With PBEsol+SOC, we obtain for a (0 0 1)-oriented HfTiCu surface (space group P4/nmm) (d_slab = 10.6 Å) an E_vac − EF of 4.1 eV.
With r2SCAN, we obtain for the (110) surface of V4MoMn5 (space group P4/mmm) (8.1 Å film) an E_vac − EF of 4.8 eV.